compound  space group  method  total magnetic moment per atom [Bohr magnetons per atom]
orthorhombic TlPdSe  Pnma, no. 62  DFT (r2SCAN)  0.00